Calculated properties

Crystal	System	Method	Remark	Ionization potential E<sub>vac</sub> − E<sub>VBM</sub> at the positively polarized surface [eV]	Ionisation energy I of the surface with negative bound charge [eV]	χ (P⁺ surface) [eV]	Electron affinity (EA) on the face with negative polarisation charge [eV]	Calculated band gap E<sub>g</sub> (counting any surface states) [eV]
a free-standing (001) film of 6 cation layers cut from polar orthorhombic (Pca21) HfO2	polar axis c, with 1 × (O replaced by 2 F) on each face per 26 Å² cell, faces named by its polarization as cut	one-shot HSE06 on r2SCAN+rVV10 orbitals and geometries	not checked against measurements; the film left that phase as it relaxed, and what it became depends on the search; the k-mesh can miss a band edge	8.53	8.67	2.91	3.05	5.62